Simulation summary

compound & symmetry & case & functional & remark & substitution energy [eV] \\
\hline
Ti$_{2}$Ag & I4/mmm & $\mathrm{As_{Ti}}$, 1 in 18 & r2SCAN & - & -1.1 \\
In$_{3}$Cu$_{2}$Co$_{2}$Sb$_{3}$ & P3m1 & $\mathrm{Ru_{Co}}$ (next to 1 Cu, 1 In and 6 Sb), 1 in 6 & BLYP & doubtful: it includes the strain energy of another functional's geometry & -0.3 \\
TiCoGe & Pnma & $\mathrm{Al_{Ge}}$, 1 in 8 & BEEF-vdW & - & 0.6 \\
Mg2CdHgTe4 & Amm2 & I substituting for Te (next to 1 Cd, 1 Hg and 2 Mg), 1 in 16 & HSE06 & doubtful: it includes the strain energy of another functional's geometry & 0.9 \\
Si$_{5}$GeSn$_{4}$ & I-4m2 & $\mathrm{B_{Si}}$ (site 3 of 3), 1 in 15 & r2SCAN & - & 1.3 \\
Pt$_{7}$Pd & Fm-3m & $\mathrm{Al_{Pt}}$ (next to 12 Pt), 1 in 28 & SevenNet-l3i5 (machine-learned potential) & - & -2.8 \\
Ga5Al3As7Sb & Pm & Sn substituting for Al (site 1 of 3), 1 in 6 & MS-PBEl & doubtful: it includes the strain energy of another functional's geometry & 1.7 \\
TiCuAl$_{5}$ & R3m & vanadium at the titanium position, 1 in 4 & HSE06 & - & 0.3 \\
Y$_{5}$Rh$_{2}$Au & Fmmm & $\mathrm{Pd_{Au}}$, 1 in 4 & PET-OMAD-S (machine-learned potential) & - & 0.1 \\
MgAuAg$_{3}$ & C2/c & $\mathrm{Al_{Mg}}$, 1 in 6 & r2SCAN & - & 0.5 \\
MgRh2BiO6 & R3 & N substituting for O (3-fold site), 1 in 24 & r2SCAN+rVV10 & - & 3.1 \\
A15 V$_{3}$Co & - & $\mathrm{W_{V}}$, 1 in 24 & r2SCAN & - & 0.5 \\
La2Pd3InSi4 & P-4m2 & Ag substituting for Pd (5-fold site), 1 in 12 & PET-OMat-S (machine-learned potential) & - & 1.7 \\
Al8P2As3Sb3 & Cm & Se substituting for Sb (site 1 of 3), 1 in 12 & SevenNet-0 (machine-learned potential) & - & -1.2 \\
Ta$_{2}$NbW$_{3}$ & C2/m & $\mathrm{Hf_{Ta}}$ (site 2 of 3), 1 in 12 & LDA & doubtful: it includes the strain energy of another functional's geometry & 0.6 \\
brownmillerite-type Sr$_{2}$In$_{2}$O$_{5}$ & - & $\mathrm{Ti_{In}}$ (6-fold site), 1 in 8 & r2SCAN+SOC & doubtful: it includes the strain energy of another functional's geometry & -4.1 \\
Ti$_{5}$MoCo$_{4}$ & P4/mmm & $\mathrm{Zr_{Ti}}$ (site 2 of 3), 1 in 20 & PBEsol & - & 0.4 \\
Hf2ZrCN2 & C2/m & O substituting for N, 1 in 10 & SevenNet-l3i5 (machine-learned potential) & - & -1.3 \\
GeS$_{2}$ (germanium disulfide) & I-42d & $\mathrm{Na_{Ge}}$, 1 in 10 & PBEsol & - & 1.4 \\
CaNi$_{2}$SiAs & I4mm & $\mathrm{Ga_{As}}$, 1 in 5 & r2SCAN+SOC & - & 0.8 \\
MoP2 & Cmc21 & Y substituting for Mo, 1 in 12 & SG4 & doubtful: it includes the strain energy of another functional's geometry & 1.3 \\
GaAl$_{3}$As$_{4}$ & I-42m & $\mathrm{Cd_{Al}}$ (site 1 of 2), 1 in 12 & PBEsol & - & 1.4 \\
Sn$_{2}$Sb$_{2}$STe$_{4}$ & P-3m1 & $\mathrm{Se_{Te}}$ (6-fold site), 1 in 16 & r2SCAN+rVV10 & - & -0.3 \\
KNa$_{2}$SbCl$_{6}$ & R3 & $\mathrm{Sr_{Na}}$ (site 1 of 2), 1 in 8 & PBEsol & - & -0.6 \\